Simulation summary

Calculations on the wurtzite-derived Zn2PN3(100)/tetragonal copper indium diselenide (101) interface with r2SCAN+rVV10 with HSE06 band edges yield an Ev(Zn2PN3) - Ev(CuInSe2) of -0.754 eV and an Ec(Zn2PN3) - Ec(CuInSe2) of 2.72 eV.
In the lab, Ir2Si (Pnma) shows a density of 17.066 g/cm³ (X-ray). Calculations on Ir2Si (space group P-62m) with r2SCAN yield a crystallographic density Dx of 16.43 g/cm³, an E_hull (compound itself excluded from the hull) of 222 meV atom⁻¹, a cohesive energy of the solid of 6.65 eV atom⁻¹ and a total density of states (TDOS) at EF of 0.76 per eV per atom.
With r2SCAN+rVV10 with HSE06 band edges, we obtain for the rock-salt lithium hydride (100)/cubic cadmium telluride (100) interface an Ev(LiH) - Ev(CdTe) of -1.08 eV and an Ec(LiH) - Ec(CdTe) of 1.59 eV.
Calculations on the cubic lithium selenide (111)/cubic copper(I) iodide (111)B interface, lattice match 3 with r2SCAN+rVV10 with HSE06 band edges yield an Ev(Li2Se) - Ev(CuI) of -0.261 eV and an Ec(Li2Se) - Ec(CuI) of 0.860 eV.
With r2SCAN+rVV10, we obtain for orthorhombic magnesium silicon nitride (010) on top of orthorhombic AlGaN2(100) [wurtzite (11-20)], lattice match 3 a W_sep of 4.66 J/m², a d_min (film–substrate) of 1.79 Å and an interface dipole (ID) of -0.523 eV.
Calculations on tetragonal barium titanate (100) on top of cubic zinc gallate (100) with r2SCAN+rVV10 yield a d_min (film–substrate) of 1.82 Å and an interface dipole (ID) of 0.118 eV.
With HSE06 + SOC, we obtain for a Ge0.59375Si0.40625/Ge0.1875Si0.8125 heterostructure, coherently strained to (001)-oriented Si0.75Ge0.25 an Ec(Si0.8125Ge0.1875) - Ec(Si0.40625Ge0.59375) of -0.223 eV, an Ev(Si0.40625Ge0.59375) - Ev(Si0.8125Ge0.1875) of 0.396 eV, a calculated energy gap of Ge0.59375Si0.40625 of 0.834 eV and a calculated energy gap of Ge0.1875Si0.8125 of 1.01 eV.
With r2SCAN+rVV10, we obtain for P6/mmm TaB2(10-12) on F-43m BAs(100) (remark: this method failed a lab check: work of separation) a W_sep of 2.50 J/m².
With r2SCAN+rVV10, we obtain for tellurium(VI) oxide (TeO3) (space group P321, trigonal) a magnetization M of 0.0 μ_B/atom.
Calculations on single-layer tungsten diselenide on a titanium(11-20) electrode with r2SCAN+rVV10 (remark: the sheet didn't stay whole) yield an ideal work of separation (unrelaxed) of 1.85 J/m², a monolayer–substrate separation of 2.31 Å, a work function Φ of the contact of 3.28 eV and a shift of the vacuum level caused by the 2D overlayer of 0.852 eV.
Calculations on P6/mmm ThNi2(10-11) on P63mc AlN(10-10) with r2SCAN+rVV10 (remark: this method failed a lab check: work of separation) yield a W_sep of 2.94 J/m².
With r2SCAN+rVV10, we obtain for body-centered tetragonal indium(101) on top of antifluorite beryllium carbide (111) (remark: this method failed a lab check: work of separation) a W_sep of 0.608 J/m².
Calculations on monoclinic magnesium tungstate (110) on top of chalcopyrite CuBS2(101) with r2SCAN+rVV10 yield a W_sep of 0.581 J/m², a d_min (film–substrate) of 1.94 Å and an interface dipole (ID) of 0.327 eV.
Calculations on the 2D heterostructure PtSeTe/PtSSe with r2SCAN+rVV10 yield an Eb of 14.9 meV Å⁻², an interlayer distance d of 3.63 Å and an interfacial dipole shift of -0.138 eV.
With r2SCAN+rVV10 with HSE06 band edges, we obtain for Fm-3m KCl(100) on I-42d CuAlTe2(110) an Ev(KCl) - Ev(CuAlTe2) of -3.55 eV and an Ec(KCl) - Ec(CuAlTe2) of 0.932 eV.
With PBEsol, we obtain for BeCo2ReTi2 (space group P4/mmm, tetragonal) a crystallographic density Dx of 9.32 g/cm³, an E_hull (compound itself excluded from the hull) of 115 meV atom⁻¹ and a total density of states (TDOS) at EF of 0.75 per eV per atom.
With r2SCAN+rVV10, we obtain for tantalum nitride (10-10) (P-62m) on top of cubic zinc gallate (111) (remark: this method failed a lab check: work of separation) a W_sep of 3.78 J/m².
With r2SCAN+rVV10 with HSE06 band edges, we obtain for the cubic zinc sulfide (110)/orthorhombic lanthanum chromite (001) interface an Ev(ZnS) - Ev(LaCrO3) of 0.717 eV and an Ec(ZnS) - Ec(LaCrO3) of -0.286 eV.
Calculations on LaY2BiTa2O12 (space group P2/c) with PBEsol yield a magnetization M of 0.0 μ_B/atom.
With r2SCAN+rVV10 with HSE06 band edges, we obtain for the orthorhombic Te2SO7(010)/cubic cadmium telluride (100) interface an Ev(Te2SO7) - Ev(CdTe) of -4.24 eV and an Ec(Te2SO7) - Ec(CdTe) of -0.709 eV.
With r2SCAN, we obtain for MgAl2Te2O10 (space group P42/mnm) a compression modulus of 206 GPa.
Calculations on Nb6TaW3(10-2) (space group P21/m, monoclinic) with r2SCAN yield an electron work function of 4.6 eV.
Calculations on rutile ruthenium dioxide (110) on top of ε-GaSe(0001) with r2SCAN+rVV10 yield a d_min (film–substrate) of 3.03 Å and an interface dipole (ID) of 0.198 eV.
With r2SCAN+rVV10, we obtain for hexagonal Ti2GaC(0001) on top of hexagonal aluminum nitride (0001)A (remark: this method failed a lab check: work of separation) a W_sep of 4.61 J/m².
With r2SCAN+rVV10, we obtain for tetragonal molybdenum disilicide (001) on top of cubic zinc sulfide (110) a d_min (film–substrate) of 2.28 Å and an interface dipole (ID) of -0.145 eV.
Calculations on Fm-3m YP(100) on Fm-3m MgO(100) with r2SCAN+rVV10 (remark: this method failed a lab check: work of separation) yield a W_sep of 0.516 J/m².
With r2SCAN+rVV10, we obtain for rhombohedral sodium lutetium sulfide (0001) on top of rhombohedral potassium lutetium sulfide (0001) a W_sep of 1.34 J/m², a d_min (film–substrate) of 2.98 Å and an interface dipole (ID) of 1.54 eV.
Calculations on an In0.3125Ga0.6875As0.4375P0.5625/Al0.5625In0.4375P heterostructure, coherently strained to (001)-oriented GaAs0.9375P0.0625 with HSE06 + SOC yield an Ec(In0.4375Al0.5625P) - Ec(In0.3125Ga0.6875As0.4375P0.5625) of 0.0497 eV, an Ev(In0.3125Ga0.6875As0.4375P0.5625) - Ev(In0.4375Al0.5625P) of 0.585 eV, a calculated energy gap of In0.3125Ga0.6875As0.4375P0.5625 of 1.55 eV and a calculated energy gap of Al0.5625In0.4375P of 2.18 eV.
Calculations on fcc aluminum(111) on top of cubic cesium bromide (110) with r2SCAN+rVV10 yield a d_min (film–substrate) of 3.35 Å and an interface dipole (ID) of 0.751 eV.
Calculations on the (001) surface of PbHg4Zn4Sn3O16 (space group P2) with r2SCAN (remark: may be polar) yield a specific surface energy of 1.0 J/m².
With r2SCAN+rVV10 with HSE06 band edges, we obtain for the α-BiNbO4(110)/hexagonal boron nitride (0001) interface an Ev(BiNbO4) - Ev(BN) of -0.841 eV and an Ec(BiNbO4) - Ec(BN) of -2.22 eV.
Calculations on Fm-3m LiCl(100) on Pa-3 PtP2(100) with r2SCAN+rVV10 with HSE06 band edges yield an Ev(LiCl) - Ev(PtP2) of -2.18 eV and an Ec(LiCl) - Ec(PtP2) of 3.96 eV.